Computed values

At the PBEsol level, the (110) surface of Be3ZnO4 (space group Amm2) (5.1 Å film) shows a mean distance to the closest neighbouring atom of 1.581 angstrom, a slab thickness between the outermost nuclei of 4.707 angstrom and a smallest interatomic separation of 1.527 angstrom.

At the r2SCAN level, the (010) surface of Cu2PdSn (space group P21/m) (8.8 Å film) shows a mean density of states in a window of roughly ±0.2 eV centred on EF of 0.337 states/eV per atom.